Computed values

At the DFT-PBE level, tetragonal AlNiCoTi [#99] shows an average volume per atom of 12.8 Å^3/atom. According to DFT-PBE, cubic Ni$_{6}$Ho$_{6}$P$_{17}$ [#217] has an average volume per atom of 16.8 Å^3/atom.